First-principles data

| formula | case | theory | remark | algebraically smaller principal strain of the electrode made commensurate with the film (compression negative) [%] | first principal strain ε$_{1}$ of the electrode lattice-matched to the film (tension positive) [%] |
|---|---|---|---|---|---|
| tetragonal PbTiO$_{3}$(001) thin film (space group P4mm) with vanadium (001) top and bottom electrodes shorted together | 17 cation planes thick, ending in PbO, bcc V strained to fit the film, abrupt single-domain model | r2SCAN+rVV10 | not checked against measurements | -7.9 | -7.9 |
| Mo/o-Hf$_{0.5}$Zr$_{0.5}$O$_{2}$/Mo stack in short circuit ((001)-oriented Pca2_1 film, (110)-oriented metal) | 10 cation planes thick, ordered alloy, bcc Mo strained to fit the film, abrupt single-domain model, polarization counted from cubic fluorite | r2SCAN+rVV10 | not checked against measurements | 0.7 | 2.6 |